O-vacancy defect with NH added, near the a-HfO2/a-InGaZn4O7 heterointerface, z = 0.2 Å into amorphous HfO2, with z = 0 at interface 1 by HSE (remark: one site in one model; the passivant doesn't stay bonded at the defect; the defect moves or rebonds away from this site; this method missed its lab check) → isotropic part of the 14N hyperfine tensor at the atom with the largest spin, charge state +5 15.1 MHz
vacancy on the Ga site near the interface of SiO2 on both polar surfaces of GaN, GaN side of interface 2, the N-face (000-1) of GaN facing SiO2, 1.2 Å in, 4 N neighbours by HSE (remark: one site in one model; this method missed its lab check) → isotropic part of the 14N hyperfine tensor at the atom with the largest spin, charge state +4 36.9 MHz
an O vacancy with added N near the interface of amorphous Hf0.5Zr0.5O2 on amorphous SiO2, 1.2 Å into the amorphous Hf0.5Zr0.5O2 from interface 1 by HSE (remark: one site in one model; this method missed its lab check) → isotropic part of the 14N hyperfine tensor at the atom with the largest spin, charge state 0 20.1 MHz